First-principles data

CdBe5Se6 [R3, no. 146] | HSE06 hybrid DFT | formation energy -0.85 eV/atom
MnNi2Pt [P4/mmm, no. 123] | r2SCAN meta-GGA | shear modulus 99 GPa | Young's modulus 255 GPa
BaSrOs2Ir2B4 [P-4m2, no. 115] | r2SCAN meta-GGA | net magnetic moment 0.00 μB/atom
Cu12Si3S8 [Fm-3m, no. 225], element: Si | r2SCAN-L | mean shielding of ²⁹Si 487 ppm | spread of ²⁹Si's shielding between its sites 293 ppm